Formula, Space group, Functional, Remark, Energy of mixing from LiCu3 and LiNi3 in the Pm-3m structure [meV/atom]
Li2Cu3Ni3, Fmmm, PET-OMat-S (machine-learned potential), doubtful: the cell and its end members may not have kept one structure, 7.482